We ran r²SCAN on Be₂Hg₂CdTe₅ (R3m) and found that its volume is 30.1 Å³ per atom.

We ran HSE06 on YNiAuZn (R3m) (on the lattice of YNiCuZn) and found that its calculated band gap is 0.00 eV.